BaP2TeO8 [#12] by DFT-r2SCAN → elastic constant (C46) -14.4 GPa
ScZr5Al2 [#55] by DFT-r2SCAN → elastic constant (C11) 176 GPa, elastic constant (C12) 33.9 GPa, elastic constant (C13) 70.4 GPa, elastic constant (C22) 181 GPa, elastic constant (C23) 71.9 GPa, elastic constant (C33) 144 GPa
MgSiO3 (magnesium metasilicate) [#60] by DFT-r2SCAN → elastic constant (C44) 88.5 GPa, elastic constant (C55) 55.6 GPa, elastic constant (C66) 67.5 GPa
LaPtGaN [#129] by DFT-r2SCAN → elastic constant (C11) 173 GPa, elastic constant (C12) 111 GPa, elastic constant (C13) 106 GPa, elastic constant (C33) 250 GPa, elastic constant (C44) 63.9 GPa, elastic constant (C66) 77.8 GPa
Sr2ZnWO6 (strontium zinc tungstate) [#14] by DFT-r2SCAN → elastic constant (C11) 245 GPa, elastic constant (C12) 93.2 GPa, elastic constant (C13) 131 GPa, elastic constant (C22) 235 GPa, elastic constant (C23) 109 GPa, elastic constant (C33) 211 GPa
MnNiAs4 [#10] by DFT-r2SCAN → elastic constant (C11) 171 GPa, elastic constant (C12) 80.8 GPa, elastic constant (C13) 52.3 GPa, elastic constant (C22) 85.9 GPa, elastic constant (C23) 34.7 GPa, elastic constant (C33) 216 GPa
Ca2Ru2Si2C [#12] by DFT-r2SCAN → elastic constant (C46) 2.0 GPa
C20H22O6 [#5] by r2SCAN+rVV10 → elastic constant (C44) 7.2 GPa, elastic constant (C55) 6.0 GPa, elastic constant (C66) 9.1 GPa, elastic constant (C15) 0.3 GPa, elastic constant (C25) -0.7 GPa, elastic constant (C35) 1.9 GPa
NiPdTe [#62] by DFT-r2SCAN → elastic constant (C44) 30.7 GPa, elastic constant (C55) 55.9 GPa, elastic constant (C66) 32.0 GPa
Ho5Re2O12 [#12] by DFT-r2SCAN → elastic constant (C11) 331 GPa, elastic constant (C12) 110 GPa, elastic constant (C13) 134 GPa, elastic constant (C22) 354 GPa, elastic constant (C23) 92.7 GPa, elastic constant (C33) 319 GPa
Sr2Fe2As2N [#12] by DFT-r2SCAN → elastic constant (C11) 148 GPa, elastic constant (C12) 24.7 GPa, elastic constant (C13) 35.7 GPa, elastic constant (C22) 125 GPa, elastic constant (C23) 44.1 GPa, elastic constant (C33) 91.4 GPa
LiNbF6 [R-3] by DFT-r2SCAN → elastic constant (C11) 30.8 GPa, elastic constant (C12) -11.8 GPa, elastic constant (C13) 10.4 GPa, elastic constant (C33) 57.4 GPa, elastic constant (C44) 23.1 GPa, elastic constant (C14) -6.9 GPa
C16H24N6O8 [#2] by r2SCAN+rVV10 → elastic constant (C11) 34.1 GPa, elastic constant (C12) 22.9 GPa, elastic constant (C13) 40.5 GPa, elastic constant (C22) 50.7 GPa, elastic constant (C23) 40.3 GPa, elastic constant (C33) 75.2 GPa
In5SnBi [#123] by DFT-r2SCAN → elastic constant (C11) 50.6 GPa, elastic constant (C12) 34.8 GPa, elastic constant (C13) 37.7 GPa, elastic constant (C33) 58.6 GPa, elastic constant (C44) 2.5 GPa, elastic constant (C66) 15.7 GPa
SrBi2Mo4O16 [C2/c] by DFT-r2SCAN → elastic constant (C11) 97.5 GPa, elastic constant (C12) 38.3 GPa, elastic constant (C13) 23.9 GPa, elastic constant (C22) 111 GPa, elastic constant (C23) 29.5 GPa, elastic constant (C33) 67.7 GPa
Er2Al3Ge4 [#64] by DFT-r2SCAN → elastic constant (C44) 61.2 GPa, elastic constant (C55) 43.2 GPa, elastic constant (C66) 47.7 GPa